Formula & Space group & Case & Theory & Remark & Result \\
\hline
molybdenum nickel silicide MoNiSi & No. 216 & in the unit cell of TaNiSi & revPBE & - & magnetic moment per atom 0.59 μB per atom \\
Si$_{3}$GeSn$_{2}$ & No. 8 & - & DFT (PBEsol) & - & minimum first-shell coordination distance d$_{min}$ of Sn 2.530 Å; distance from tin to the furthest atom in its first coordination sphere 2.749 Å \\
Ag-Sn compound AgSn$_{3}$ & No. 187 & - & DFT (PBEsol) & - & density of states within about 0.2 eV of the Fermi energy 0.469 states/eV per atom; mean magnitude of the group velocity on the Fermi surface 9.535 10⁵ m/s \\
hcp metallic lithium & - & - & DFT (r2SCAN) & - & density of states within about 0.4 eV of the Fermi energy 0.430 states/eV per atom \\
Ba2FeNbO6 & P4/mmm & +0.75% biaxial strain in the (001) plane & DFT (PBE) & - & magnetic moment per atom 0.42 μB per atom \\
ordered InP$_{0.5}$As$_{0.5}$ & No. 115 & - & GFN1-xTB (tight binding) & without LO-TO splitting & top zone-centre optical mode 327 cm⁻¹ \\
ordered InP$_{0.25}$As$_{0.5}$Sb$_{0.25}$ & No. 6 & (001) biaxial strain, ε = +1.5% & r2SCAN+D3(BJ) & - & calculated E$_{g}$ 0.00 eV \\
ordered AgGa$_{0.5}$Al$_{0.5}$S$_{2}$ & No. 42 & - & PET-MAD-S 1.6 (machine-learned potential) & - & volume 21.3 Å^3/atom \\